Calculated properties

Task: estimate the PBE+D3(BJ) result for ordered Ga0.5Al0.5P (11-20) (space group P3m1) (7.7 Å film).
Answer: IP 5.63 eV

Task: estimate the DFT-PBEsol result for the (100) surface of K2Na3Cl5 (space group I4/mmm) (4.2 Å film).
Answer: IP 6.29 eV

Task: estimate the DFT-PBEsol result for TlSbSn2O6 (010) (space group Amm2) (8.6 Å film).
Answer: IP 5.28 eV

Q: What does DFT-PBE give for monoclinic zirconia (001) (5.2 Å film)?
A: The IP is 6.80 eV.

Q: What does PW91 give for a sheet of CrCl3?
A: The IP is 6.83 eV.

Task: estimate the DFT-PBE result for the (110) surface of zinc-blende SiGe (space group F-43m) (3.9 Å film, hydrogen-capped).
Answer: IP 4.95 eV

Q: What does DFT (r2SCAN) give for ordered Ga0.4Al0.6As (11-20) (space group Cm) (4.0 Å film)?
A: The IP is 5.75 eV.

Task: estimate the hybrid DFT (HSE06) result for CuPt-ordered InAs0.5Sb0.5 (11-20) (4.5 Å film).
Answer: IP 5.31 eV